Calculated properties

Formula; Space group; System; Functional; Change in cell volume [%]
tetragonal Pb1 Sn2 Te4 Zn1; #99; under 2 GPa; DFT-r2SCAN; -4.765
tetragonal C4 Cu2 K1 Rb1; #115; under 4 GPa; DFT-HSE06; -17.85